{"formula": "CsRbGeBr3I3", "sg": "C2", "xc": "PBEsol", "⟨dNN⟩ (Ge site, 6-fold coordination) [Å]": 2.625}
{"formula": "Pb5GeS4Se2", "sg": "C2/m", "xc": "PBE", "⟨dNN⟩ (Ge site, 6-fold coordination) [Å]": 2.863}